Simulation summary

formula & space group & case & functional & remark & result \\
\hline
CBr4 & Cmc2_1 & - & rev-vdW-DF2 & - & harmonic average of the effective mass of holes over crystal directions 1.529 mₑ \\
BaSrAg2Au2Sn2Se8 & P2 & ε_biax = +2% in the (001) plane, all other strains zero & HSE06 & - & calculated VBM–CBM gap 1.27 eV \\
CoIr2In3 & P-3m1 & - & r²SCAN & doubtful & G_Hill 48.84 GPa; Young's modulus (Voigt–Reuss–Hill average) 133.4 GPa; elastic stiffness constant C11 259.4 GPa; elastic stiffness constant C12 129.0 GPa; elastic stiffness constant C13 109.4 GPa; elastic stiffness constant C33 271.3 GPa \\
Au2In2Sb & P3m1 & - & r²SCAN & - & cell volume per atom 24.5 A^3/atom \\
Ti2PdNi3Al2 & P3m1 & ε = +2% along [1-100], all other strain components zero & r²SCAN & - & near-Fermi-level density of states (DOS, window half-width ≈ 0.2 eV) 0.676 states/eV per atom; E_strain 4.294 meV per atom; uniaxial normal stress (compression negative) 5.151 GPa \\
Pt7Co & I4/mmm & using the Rh7Co cell parameters & HSE06 & - & calculated VBM–CBM gap 0.00 eV \\
zinc-blende MgTe & - & - & GGA-PBEsol & - & harmonic average of the effective mass of holes over crystal directions 0.405 mₑ; G_Hill 11.61 GPa; Young's modulus (Voigt–Reuss–Hill average) 31.49 GPa; elastic stiffness constant C11 45.80 GPa; elastic stiffness constant C12 31.96 GPa \\
Co4Pd3Ru & Immm & - & GGA-PBEsol & - & magnetic moment per atom 1.10 μB per atom \\
Y2PdAg & Fm-3m & using the Sc2PdAg cell parameters & r²SCAN & - & near-Fermi-level density of states (DOS, window half-width ≈ 0.2 eV) 0.638 states/eV per atom; average vF 5.469 10⁵ m/s; G_Hill 41.53 GPa; Young's modulus (Voigt–Reuss–Hill average) 115.2 GPa; elastic stiffness constant C11 203.9 GPa; elastic stiffness constant C12 152.4 GPa \\
Mg2GaAl3O8 & R3m & - & HSE06 & - & calculated VBM–CBM gap 5.48 eV \\
In5Sb3S & P6_3/mcm & using the Sc5Sb3S cell parameters & r²SCAN & - & calculated VBM–CBM gap 0.00 eV \\
Hf3Pd & Pm-3n & - & SCAN+rVV10 & - & formation energy -0.36 eV/atom \\
Hf3Co4Al & R-3m & using the Hf3Ru4Al cell parameters & LDA & - & magnetic moment per atom 0.24 μB per atom \\
He & Fm-3m & - & TPSS & - & CBM effective mass 1.19 mₑ \\
Sc2Rh4ZnAl & R-3m & - & PET-OMat-S (machine-learned potential) & without LO-TO splitting & highest optical phonon frequency at Γ 283 cm-1 \\
K4ThS4 & C2/m & - & GGA-PBEsol & - & Debye temperature from elastic constants 203.2 K \\
Li2Ga2SiS6 & Cc & - & r2SCAN+D3(BJ)-ATM & - & formation energy -1.13 eV/atom \\
Cs2La2TeSe3 & P3m1 & - & SevenNet-l3i5 (machine-learned potential) & without LO-TO splitting & highest optical phonon frequency at Γ 151 cm-1 \\
Ni5AgCu4Sn2 & Cm & - & MACE-MPA-0 (machine-learned potential) & without LO-TO splitting & highest optical phonon frequency at Γ 220 cm-1 \\
SnMg5Se4Te2 & P3m1 & - & GGA-PBEsol & - & formation energy -0.89 eV/atom \\
SiGeC2 & P3m1 & - & SevenNet-l3i5 (machine-learned potential) & - & cell volume per atom 11.3 A^3/atom \\
CuAlS2 & Pmn21 & - & CHGNet 0.3.0+D3(BJ) (machine-learned potential) & - & energy relative to the ordered I-42d structure 56.09 meV per atom \\
Ir2BiAsS2 & P2_1 & - & GGA-PBEsol & - & harmonic average of the effective mass of holes over crystal directions 0.430 mₑ \\
CF4 & Fdd2 & - & HSE06+D3 & - & calculated minimum direct band gap 11.74 eV \\